{"compound": "In3Ga5Te4Se4", "space_group": "Pm", "system": "P substituting for Se (site 4 of 4), 1 in 8", "method": "HSE06+D3(BJ)", "calculated largest gap near E_F [eV]": 0.754, "calculated HOMO-LUMO energy gap ΔE_HL [eV]": 0.000}